r2SCAN+rVV10 predicts that the Au (001)–orthorhombic perovskite-type LaScO3 (001) interface (remark: this method failed a lab check: a work of adhesion's change between two substrates) has a work of separation of 0.96 J/m^2, an adhesion energy Wad (capped at twice the metal's surface energy) of 0.96 J/m^2 and a contact angle (CA) of 108 °.
r2SCAN+rVV10 predicts that RbSmS2 (10-11) (R-3m) with a MgGeP2 (110) (I-42d) overlayer has a work of separation of 0.48 J/m^2, a shortest distance across the interface of 2.25 Å and an interface dipole (ID) of 1.89 eV.
r2SCAN+rVV10 gives R-3m RbTbSe2(10-11) on Pmn21 Ag3AsS4(110) a work of separation of 0.49 J/m^2, a shortest distance across the interface of 2.54 Å and an interface dipole (ID) of -1.20 eV.
r2SCAN with hybrid band edges gives amorphous DyLaO3 on GaN (remark: a learned potential made the glass; this method failed a lab check: barrier for electrons; 4f levels left out) an electron tunneling barrier of 1.639 eV.